- Au2Bi in Fd-3m, electron carriers: r2SCAN with spin–orbit coupling (remark: The undoped crystal's own electrons and holes change the coefficient by 10 μV/K or more up to 10²¹ per cm³ at 300 K, up to 10²¹ at 600 K and up to 10²¹ at 900 K, and the second set's often at heavier doping and lower temperature too. Those values hang on the overlap, and on giving electrons and holes the same relaxation time. r2SCAN can close a real gap) highest power factor over relaxation time (300 K) 0.059 ×10¹⁰ W/(m K² s), highest power factor over relaxation time (600 K) 0.45 ×10¹⁰ W/(m K² s), highest power factor over relaxation time (900 K) 1.8 ×10¹⁰ W/(m K² s)
- Zr2TiPd4As4 in Pm, p-type carriers: r2SCAN with spin–orbit coupling (remark: The undoped crystal's own electrons and holes change the coefficient by 10 μV/K or more up to 10²⁰ per cm³ at 300 K, up to 10²¹ at 600 K and up to 10²¹ at 900 K, and the second set's often at heavier doping and lower temperature too. Those values, of which some even have their sign reversed, hang on the overlap, and on giving electrons and holes the same relaxation time. r2SCAN can close a real gap. HSE06 gives these bands no gap) highest power factor over relaxation time (300 K) 1.7 ×10¹⁰ W/(m K² s), highest power factor over relaxation time (600 K) 2.8 ×10¹⁰ W/(m K² s), highest power factor over relaxation time (900 K) 3.0 ×10¹⁰ W/(m K² s)
- Rb2AgVS4 in Fddd, holes: r2SCAN with spin–orbit coupling highest power factor over relaxation time (300 K) 12 ×10¹⁰ W/(m K² s), highest power factor over relaxation time (600 K) 28 ×10¹⁰ W/(m K² s), highest power factor over relaxation time (900 K) 40 ×10¹⁰ W/(m K² s)
- BaSrSn in Pnma, holes: HSE06 with spin–orbit coupling highest power factor over relaxation time (300 K) 6.2 ×10¹⁰ W/(m K² s), highest power factor over relaxation time (600 K) 12 ×10¹⁰ W/(m K² s), highest power factor over relaxation time (900 K) 15 ×10¹⁰ W/(m K² s)
- InGeS3 in P-31m, electrons: r2SCAN with spin–orbit coupling highest power factor over relaxation time (300 K) 1.9 ×10¹⁰ W/(m K² s), highest power factor over relaxation time (600 K) 5.1 ×10¹⁰ W/(m K² s), highest power factor over relaxation time (900 K) 11 ×10¹⁰ W/(m K² s)
- Ti(SeO3)2 in P21/c, p-type carriers: HSE06 with spin–orbit coupling highest power factor over relaxation time (300 K) 23 ×10¹⁰ W/(m K² s), highest power factor over relaxation time (600 K) 38 ×10¹⁰ W/(m K² s), highest power factor over relaxation time (900 K) 42 ×10¹⁰ W/(m K² s)
- BaYAgSe2S in Cmcm, electron carriers: HSE06 with spin–orbit coupling highest power factor over relaxation time (300 K) 3.5 ×10¹⁰ W/(m K² s), highest power factor over relaxation time (600 K) 10 ×10¹⁰ W/(m K² s), highest power factor over relaxation time (900 K) 19 ×10¹⁰ W/(m K² s)
- Ca3WO6 in P21/c, electron carriers: HSE06 with spin–orbit coupling highest power factor over relaxation time (with a coefficient of at least 100 microvolt per K, 300 K) 8.0 ×10¹⁰ W/(m K² s)
- α-PbO2-type SnO2 in Pbcn, p-type carriers: r2SCAN with spin–orbit coupling highest power factor over relaxation time (300 K) 34 ×10¹⁰ W/(m K² s), highest power factor over relaxation time (600 K) 48 ×10¹⁰ W/(m K² s), highest power factor over relaxation time (900 K) 50 ×10¹⁰ W/(m K² s)
- Ga4BiAs3 in Amm2, electron carriers: r2SCAN with spin–orbit coupling (remark: The undoped crystal's own electrons and holes change the coefficient by 10 μV/K or more up to 10¹⁹ per cm³ at 300 K, up to 10¹⁹ at 600 K and up to 10²⁰ at 900 K, and the second set's often at heavier doping and lower temperature too. Those values hang on the overlap, and on giving electrons and holes the same relaxation time. r2SCAN can close a real gap. HSE06 gives these bands a gap of 0.04 eV) highest power factor over relaxation time (with a coefficient of at least 100 microvolt per K, 600 K) 24 ×10¹⁰ W/(m K² s)
- Cd2SeS in I-42d, p-type carriers: r2SCAN with spin–orbit coupling highest power factor over relaxation time (300 K) 11 ×10¹⁰ W/(m K² s), highest power factor over relaxation time (600 K) 35 ×10¹⁰ W/(m K² s), highest power factor over relaxation time (900 K) 62 ×10¹⁰ W/(m K² s)
- tellurite (TeO2), p-type carriers: HSE06 with spin–orbit coupling highest power factor over relaxation time (300 K) 4.6 ×10¹⁰ W/(m K² s), highest power factor over relaxation time (600 K) 12 ×10¹⁰ W/(m K² s), highest power factor over relaxation time (900 K) 20 ×10¹⁰ W/(m K² s)
- BaZn2Si2O7 in Cmcm, p-type carriers: HSE06 with spin–orbit coupling highest power factor over relaxation time (300 K) 7.1 ×10¹⁰ W/(m K² s), highest power factor over relaxation time (600 K) 11 ×10¹⁰ W/(m K² s), highest power factor over relaxation time (900 K) 14 ×10¹⁰ W/(m K² s)
- SrTaF7 in P21/m, holes: r2SCAN with spin–orbit coupling (remark: The holes are so heavy that they may hop rather than move in bands, which the calculation assumes) highest power factor over relaxation time (300 K) 8.5 ×10¹⁰ W/(m K² s), highest power factor over relaxation time (600 K) 14 ×10¹⁰ W/(m K² s), highest power factor over relaxation time (900 K) 15 ×10¹⁰ W/(m K² s)
- Na3AgS2 in Ibam, electron carriers: r2SCAN with spin–orbit coupling highest power factor over relaxation time (300 K) 2.7 ×10¹⁰ W/(m K² s), highest power factor over relaxation time (600 K) 7.3 ×10¹⁰ W/(m K² s), highest power factor over relaxation time (900 K) 13 ×10¹⁰ W/(m K² s)
- Ba5Sb3F in I4/mcm, electron carriers: r2SCAN with spin–orbit coupling (remark: The undoped crystal's own electrons and holes change the coefficient by 10 μV/K or more up to 10¹⁸ per cm³ at 900 K, and the second set's often at heavier doping and lower temperature too. Those values hang on the gap, and on giving electrons and holes the same relaxation time. r2SCAN usually makes a gap too narrow. HSE06 gives these bands a gap of 0.95 eV) highest power factor over relaxation time (with a coefficient of at least 100 microvolt per K, 300 K) 11 ×10¹⁰ W/(m K² s)